First-principles data

- amorphous SiO₂ film surface with an areal OH density of 4.1/nm², reaction [CHO2]* + MoO2Cl2 → Cl* + [CHO2]MoO2Cl at a full inhibitor layer of HCOOH (bound by HCOOH + OH* → CHO2* + H2O; 4.1 per nm²), in-plane cell area 1.45 nm², pressure of the gas 10 Pa: transition-state theory on r²SCAN+rVV10 (remark: not checked against measurements; an unconfirmed saddle; one patch of a glass that a learned potential made; the slab has a lower form; with estimated vibrations) lg(r_net / s⁻¹) per site, competing pathways excluded, T = 250 °C -9.6, lg(r_net / s⁻¹) per site, competing pathways excluded, T = 400 °C -7.5, lg(r_net / s⁻¹) per site, competing pathways excluded, T = 550 °C -6.1
- a Si dangling bond (backed by two O and one Si) near the interface of SiO2 on Si(110), 1.4 Å into the amorphous SiO2 from interface 1, total charge 0, reaction: Si• + H2 → Si-H + H: DFT-r2SCAN (remark: one path at one site in one model; the released atom ends up bonded, not free; the same calculation in HSE06 missed its lab check) energy of the initial state with respect to the neutral dangling bond plus free H₂ 0.09 eV, relative energy of the transition state (zero: separated neutral dangling bond and H₂ gas molecule) 0.91 eV, EFS relative to neutral DB + H₂(g) 0.13 eV, reaction energy at infinite separation of reactants and products 0.84 eV
- amorphous InGaZnO4 of low density (5.53 g/cm³), O atom (bonded to 2 In and 2 Zn at 1.91 to 2.49 Å), defect-free, quenched sample 7: DFT-r2SCAN (remark: such values missed their lab check; a learned potential made the glass) electric quadrupole coupling constant C_Q of the O-17 nucleus 2.98 MHz, EFG tensor asymmetry 0.31
- clean Si(111)-2×2 with adatoms, band of the antisymmetric Si-H stretch of SiH3 bonded to Si (4 modes per cell) at the reacting site after the step Si2H6(g) → SiH3* + SiH3* (at an adatom and the nearest rest atom (bare Si and bare Si)), cell area 1.5 nm²: DFT-PBEsol (remark: the product may have lower forms) intensity-weighted band center in the harmonic approximation 2142 cm⁻¹
- AlB2 (space group P6/mmm), averaged over orientations, single crystal with fully diffuse surfaces: r²SCAN + a Boltzmann size-effect model (remark: not checked against measurements; its bulk resistivity comes from a calculation that missed its lab check) film resistivity ρ at t = 5 nm, T = 295 K 12.6 micro-ohm cm, film resistivity ρ at t = 10 nm, T = 295 K 8.57 micro-ohm cm, film resistivity ρ at t = 20 nm, T = 295 K 6.31 micro-ohm cm, film resistivity ρ at t = 50 nm, T = 295 K 4.82 micro-ohm cm
- cubic GaAs, Mg-for-Ga substitution, -1 charge state, 1 × 10²⁰ defects per cm³, at 300 K within the relaxation time approximation, excluding scattering by free carriers: PBEsol (partly with r²SCAN force constants) + T-matrix and Boltzmann transport (remark: the same calculation in r2SCAN missed its lab check on dopants that give free carriers; the defect's scattering is probably a little low) cut-off frequency below which phonon modes account for 50% of the lattice heat conduction 1.4 THz, phonon mean free path at 50% cumulative thermal conductivity 200 nm
- Ce-alloyed polar Pca2₁ HfO₂ with Ce on 12.5% of cation sites, (111) film, 0% biaxial strain, Hf₂₈Ce₄O₆₄ SQS cell, single domain, axis 1 = long axis, axis 3 ∥ P (fluorite reference): r²SCAN+rVV10 (remark: not checked against measurements) 33 component of the piezoelectric stress tensor e -1.51 C m⁻², 31 component of the piezoelectric stress tensor e -1.48 C m⁻², 32 component of the piezoelectric stress tensor e -1.35 C m⁻², 15 component of the piezoelectric stress tensor e -0.17 C m⁻², 24 component of the piezoelectric stress tensor e 0.65 C m⁻²
- CsCl-type RuAl(110) / about 10 Å of melt-quenched Ti2ON / CsCl-type RuAl(110) junction, lowest-E of 3 small models, layers in order from the bottom up, parallel close-packed rows: DFT-r2SCAN (remark: a learned potential made the glass; the film is partly ordered) q_Bader(N), interlayer average -1.70 e, q_Bader(O), interlayer average -1.33 e, q_Bader(Ti), interlayer average 1.71 e
- B/P co-doped amorphous silica (3 B and 2 P per 14 Si, Si₂₈B₆P₄O₇₅ supercell), one HF molecule, site of lowest insertion energy in one supercell, nearest atom of the unperturbed glass 2.58 Å from its center, tightest contact H–O 1.56 Å: rev-vdW-DF2 on r²SCAN+rVV10 geometries (remark: not checked against measurements; the glass is a bond-switching model; for the intact gas, which may also react with the glass) solution energy (relative to the free gas, negative if bound) -0.79 eV
- bixbyite In₂O₃ (space group No. 206), Rh-for-In substitution, charge 0, on the In site with 6 O at 2.18 Å, atom: O with 1 Rh at 2.08 Å and 3 In at 2.16 to 2.22 Å, 2.1 Å from the defect: PBEsol ΔSCF on r²SCAN geometries (remark: such values missed their lab check) O 1s core-level binding energy shift from the defect-free crystal 0.07 eV
- dissociative electron attachment to gas-phase IrO₂F yielding O⁻ and IrOF: B2GP-PLYP-D3(BJ)//ωB97X-D3(BJ) (remark: not checked against measurements) thermochemical onset at 0 K 3.18 eV
- the aqueous cleavage of the Si-N bond of Si(NHSiH3)2(OH)-NHSiH3 (a cluster model of silicon nitride) by OH⁻, 3 further explicit waters, etchant at 1 mol/L, an alternative to the lowest path found, associative path: PBE0-D3(BJ)/SMD//B3LYP-D4 (remark: this method missed its lab check; ωB97M-V's Si-N barriers are far below those from measured etch rates) activation free energy at 25 °C (largest rise from the reactants or any earlier minimum) 63.3 kJ mol⁻¹
- wurtzite AlN (space group No. 186), Sb-for-N substitution, charge-state-specific ground-state geometry: DFT-HSE06 (remark: not checked against measurements) relaxation volume in charge state 0 24.0 Å^3, biaxial strain coefficient of the formation energy, (001) plane, tensile strain positive, charge state q = 0 -485 meV/%, strain coefficient of the formation energy for uniaxial stress along [100], tension positive, charge state q = 0 -172 meV/%
- gas-phase dissociation RuCpEt(CO)2 → RuCpEt(CO) + CO: ωB97M-V//ωB97X-D3(BJ) (remark: not checked against measurements) BDE(0 K) 1.37 eV
- amorphous Ga-Zn mixed oxide with a molar Ga-to-Zn ratio of 1:5, Zn atom (bonded to 3 O; 3.84 Å from the defect) at interstitial H (charge -1; as H on metal; nearest metals Ga at 1.6 Å, Zn at 2.0 Å, Zn at 2.8 Å, Zn at 2.9 Å and Zn at 3.1 Å): DFT-r2SCAN (remark: not checked against measurements; a learned potential made the glass; usually not the lowest form at this charge; includes a lasting rearrangement of the glass; without the cell's charged background, about 0.2 eV higher per unit of positive charge; with the core hole its sign may differ) initial-state contribution to the Zn 1s binding energy shift from the average over Zn atoms in the defect-free film 0.63 eV, initial-state Zn 1s core-level binding energy shift relative to the same atom in the defect-free structure 0.09 eV
- reaction Mo((CH3)3CN)(N(CH3)2)2* → Mo(N(CH3)2)2* + (CH3)3CN* on Mo(110): optB88-vdW//rev-vdW-DF2 (remark: the same calculation in rev-vdW-DF2 missed its lab check; the saddle has no imaginary mode on a rigid slab) ETS − EIS, with the adsorbed reactant as initial state 0.73 eV
- Σ27 (552)[1-10] symmetric tilt grain boundary in fcc Rh: DFT-PBEsol (remark: not checked against measurements) work of separation, W_sep 4.12 J m⁻²
- GaN (wurtzite), In content 4.17% of cation sites, relaxed lattice parameters and positions (zero stress), one Ga₄₆In₂N₄₈ SQS, no configurational averaging: DFT-HSE06 (remark: not checked against measurements) basal-plane static dielectric constant at fixed strain 9.38, clamped static relative permittivity along the c axis 10.41
- beta-Ga2O3 (space group C2/m), interstitial Li, charge +1, no free-carrier scattering, 1e20 defects/cm³, 300 K, relaxation-time approximation: r²SCAN + T-matrix and Boltzmann transport (remark: this method missed its lab check on dopants that give free carriers; the defect's scattering is probably a little low) cut-off frequency below which phonon modes account for 50% of the lattice heat conduction 2.1 THz, phonon mean free path at 50% cumulative thermal conductivity 83 nm
- O adatom on Ru(0001) precovered with 2.0 CH₂CHCHCH₂ per nm², surface cell area 1.02 nm²: rev-vdW-DF2 (remark: this method missed its lab check on clean surfaces) formation energy with H₂O(g) and H₂(g) as reference states -0.61 eV, adsorption energy relative to that on the clean surface (positive = destabilized) 0.02 eV
- MeOH adsorbed on bare TiN(111), ending in Ti, intact molecule, surface coverage 1.08 nm^-2: RPBE (remark: the same calculation in r2SCAN+rVV10 missed its lab check; the slab's magnetism is unchecked; at best metastable, as a reacted form is lower in r2SCAN+rVV10) electronic adsorption energy ΔE_ads, exothermic negative -0.38 eV
- reaction MoCp(NH)* + H* → Mo(NH)* + CpH* on Mo/N-terminated β-Mo2N(001): r²SCAN+rVV10//rev-vdW-DF2 (remark: this method puts whole depositions too far uphill; the program warned about an electronic state) reaction energy at infinite separation of the adsorbed species 1.27 eV
- gas-phase dissociative electron attachment e⁻ + TaCl4(OEt) → TaCl3(OEt)⁻ + Cl: ωB97M-V//ωB97X-D3(BJ) (remark: not checked against measurements; far from the other functionals; spin-contaminated) thermochemical onset at 0 K 2.21 eV
- gas-phase dissociation WF5(NHMe) → WF4(NHMe) + F: B2GP-PLYP-D3(BJ)//ωB97X-D3(BJ) (remark: not checked against measurements) BDE(0 K) 4.46 eV
- w-CoO(0001) with a bridging OH density of 5.7 × 10¹⁴ cm⁻² (Co native oxide model), reaction [C6H5N]H* + Hf(NMe2)4 → [C6H5N]Hf(NMe2)3* + HNMe2 (Hf(NMe2)4 = tetrakis(dimethylamido)hafnium) at a full inhibitor layer of aniline (bound by aniline + OH* → C6H6N* + H2O; 3.6 per nm²), in-plane cell area 1.40 nm², pressure of the gas 10 Pa: transition-state theory on HSE06-D3(BJ)//r²SCAN+rVV10 (remark: not checked against measurements; with estimated vibrations) lg(r_net / s⁻¹) per site, competing pathways excluded, T = 150 °C -32.8, lg(r_net / s⁻¹) per site, competing pathways excluded, T = 250 °C -28.0, lg(r_net / s⁻¹) per site, competing pathways excluded, T = 350 °C -24.7
- clean m-ZrO₂(1̄11), surface Zr atom (bonded to 8 O; 4.6 Å below the adsorbate-free surface's top heavy atom; one of 2 alike) beside reacted F2 (split into 2 × F (on Zr)), adsorbate coverage of 0.75 per nm²: r²SCAN ΔSCF on r²SCAN+rVV10 geometries (remark: its lab check passed, but had no case like this; other products may be lower; less sure for a transition metal in a compound) Zr 3d5/2 chemical shift referenced to the substrate's own Zr 3d5/2 line -0.10 eV, Zr 3d5/2 CLS in the initial-state approximation, relative to the substrate peak -0.07 eV, final-state (screening) contribution to the Zr 3d5/2 binding energy shift from the substrate line -0.03 eV
- splitting of chemisorbed SiClF into adsorbed SiCl and a fluorine adatom on Si-terminated NiSi₂(111): harmonic transition-state theory on r²SCAN+rVV10//rev-vdW-DF2 (remark: the same calculation in rev-vdW-DF2 missed its lab check on barriers) log10 of the forward rate coefficient in s⁻¹ at 200 °C 6.4, log10 of the forward rate coefficient in s⁻¹ at 300 °C 7.4, log10 of the forward rate coefficient in s⁻¹ at 400 °C 8.2, log10 of the reverse rate constant in s⁻¹ at 300 °C, per site at unit coverages 5.2
- amorphous indium gallium zinc oxide with an atomic ratio of In:Ga:Zn = 1:1:2, O atom (neighbours Ga at 1.86 Å (which has 4 O), Zn at 1.97 Å (4 O), In at 2.04 Å (5 O); 3.13 Å from the defect) at an O vacancy (charge 0; the missing O was bonded to 1 In and 2 Ga; nearest metals Ga at 1.5 Å, Ga at 1.6 Å, In at 2.3 Å, Zn at 3.1 Å and Ga at 3.4 Å): r²SCAN with a full core hole (remark: such values missed their lab check; a learned potential made the glass) O K-edge onset energy relative to that of the same atom in the defect-free cell -0.69 eV, O K-edge XAS centroid shift vs. the same atom in the defect-free structure 0.08 eV
- breakdown of Zn(C₂H₅)F already adsorbed on iridium (111) into ZnF* and C₂H₅*: r²SCAN+rVV10//rev-vdW-DF2 (remark: the same calculation in rev-vdW-DF2 missed its lab check) ETS − EIS, with the adsorbed reactant as initial state 0.18 eV, Ea,app (from the gas-phase reactant) -1.58 eV
- adlayer of acac on Ni/Si-terminated NiSi(010) (axes b < a < c), 1.16 nm² cell, acac: acetylacetonate: RPBE//rev-vdW-DF2 (remark: not checked against measurements) average formation energy per adsorbate at a coverage of 0.9 nm⁻², relative to gas-phase CH₄, H₂O and H₂ 4.92 eV, average formation energy per adsorbate at a coverage of 1.7 nm⁻², relative to gas-phase CH₄, H₂O and H₂ 5.14 eV, average formation energy per adsorbate at a coverage of 2.6 nm⁻², relative to gas-phase CH₄, H₂O and H₂ 5.82 eV, average formation energy per adsorbate at a coverage of 3.5 nm⁻², relative to gas-phase CH₄, H₂O and H₂ 6.33 eV, average formation energy per adsorbate at a coverage of 4.3 nm⁻², relative to gas-phase CH₄, H₂O and H₂ 6.67 eV
- gas-phase reaction Pd(iPr-amd)2 + H2O → Pd(OH)(iPr-amd) + HiPr-amd, iPr-amd: N,N'-diisopropylacetamidinato: ωB97M-V//PBE0-D3(BJ) (remark: not checked against measurements) ΔH_rxn at 298 K 108.7 kJ mol⁻¹, Gibbs free energy of reaction at 298 K and 1 bar 87 kJ mol⁻¹, Gibbs free energy of reaction at 500 K and 1 bar 72 kJ mol⁻¹, Gibbs free energy of reaction at 700 K and 1 bar 56 kJ mol⁻¹
- a-Si₂N₂O (NH₂: 1.7 nm⁻², OH: 3.4 nm⁻², NH: 3.4 nm⁻²), reaction O-H* + Ge2H6 → O-GeH2(GeH3)* + H2, 1.18 nm² supercell: HSE06-D3(BJ)//r²SCAN+rVV10 (remark: not checked against measurements; its edge-sharing tetrahedra may be unusually reactive; one patch of a glass that a learned potential made; the slab has a lower form) reaction energy before product desorption, relative to the separated reactants -0.36 eV, overall energy change of reaction from isolated reactants to isolated products -0.29 eV, ΔE_rxn (separated reactants → separated products, surface annealed) -0.37 eV, energy of desorption of the volatile product 0.07 eV